Calculated properties

## monoclinic CaCdCl4 in C2/m, No. 12
PET-OMat-S+D3(BJ) (machine-learned potential) results
formation energy per atom: -2.01 eV per atom

## trigonal HfMo2C2Si in P3m1, No. 156
MACE-MPA-0 (machine-learned potential) results
formation energy per atom: -0.27 eV per atom

## rhombohedral Ta3Ru8Al in R3m, No. 160
r²SCAN results
formation energy per atom: -0.03 eV per atom

## orthorhombic ordered Sn0.5Ge0.5O in Cmc21, No. 36
rev-vdW-DF2 results
formation energy per atom: -1.26 eV per atom

## trigonal Zn6S5Se in P3m1, No. 156
PET-MAD-S 1.6+D3(BJ) (machine-learned potential) results
formation energy per atom: -1.02 eV per atom

## Si3C2Ge in Cm
PBE+D3 results
formation energy per atom: 0.17 eV per atom

## orthorhombic lithium metasilicate (Li2SiO3) in Cmc21, No. 36
LDA results
remark: doubtful: it includes the strain energy of another functional's geometry
formation energy per atom: -2.77 eV per atom
experiment: formation enthalpy -2.8469 eV/atom (298 K)

## monoclinic NbVN2 in Cm, No. 8
GGA-PBEsol results
formation energy per atom: -1.33 eV per atom

## orthorhombic AgCoVF6 in Cmm2, No. 35
PBE+U results
formation energy per atom: -2.46 eV per atom

## hexagonal Ni6BGa2 in P-62m, No. 189
GGA-PBE results
formation energy per atom: -0.31 eV per atom

## orthorhombic PdCoPt3Ni3 in Pmm2, No. 25
PET-OMat-S (machine-learned potential) results
formation energy per atom: -0.06 eV per atom

## TaWCB in P-6m2
GGA-PBE results
formation energy per atom: -0.09 eV per atom